First-principles data

Within r²SCAN, an added Ag atom in a-Si4O5N2 (charge state 0, averaged over the lowest-energy site in each cell) (remark: this method missed its lab check; a learned potential made the glass; charge or spin leaves the guest in some cells) is found to have a nearest-neighbor distance of Ag of 2.16 angstrom.